Simulation summary

formula	symmetry	method	result
NaSrB5O9	P1	r²SCAN	electronic dielectric constant 2.30
Li3Ba2F7	P-421m	r²SCAN	electronic dielectric constant 2.10; minimum optical phonon frequency at q = 0 51 cm^-1; highest zone-centre phonon wavenumber with the longitudinal-optical (LO) correction 645 cm^-1; average frequency of the IR-active modes 154 cm^-1
PbBiO2Br	Cmcm	HSE	electronic dielectric constant 5.27; minimum optical phonon frequency at q = 0 59 cm^-1; highest zone-centre phonon wavenumber with the longitudinal-optical (LO) correction 562 cm^-1
NaLi6TaO6	R-3m	r²SCAN	electronic dielectric constant 3.14; minimum optical phonon frequency at q = 0 -88 cm^-1; highest zone-centre phonon wavenumber with the longitudinal-optical (LO) correction 764 cm^-1
K2TeSe2	Immm	r²SCAN	electronic dielectric constant 7.36
LiTlMoO4	R3	r²SCAN	electronic dielectric constant 3.24; minimum optical phonon frequency at q = 0 41 cm^-1; highest zone-centre phonon wavenumber with the longitudinal-optical (LO) correction 938 cm^-1
InSb2S4I	C2/m	r²SCAN	electronic dielectric constant 10.04
KIn(CO3)2	Pbcn	r²SCAN	electronic dielectric constant 2.67; minimum optical phonon frequency at q = 0 45 cm^-1; highest zone-centre phonon wavenumber with the longitudinal-optical (LO) correction 1593 cm^-1
RbSn2Cl5	I4/mcm	r²SCAN	electronic dielectric constant 3.93
double perovskite Sr2LuNbO6	-	r²SCAN	electronic dielectric constant 4.33; minimum optical phonon frequency at q = 0 87 cm^-1; highest zone-centre phonon wavenumber with the longitudinal-optical (LO) correction 792 cm^-1; average frequency of the IR-active modes 164 cm^-1
tetragonal LiYO2	-	GGA-PBEsol	electronic dielectric constant 3.84; minimum optical phonon frequency at q = 0 26 cm^-1; highest zone-centre phonon wavenumber with the longitudinal-optical (LO) correction 684 cm^-1; polar coupling factor 1/ε(∞) − 1/ε(0) 0.227
K2CuP	Cmcm	r²SCAN	electronic dielectric constant 5.79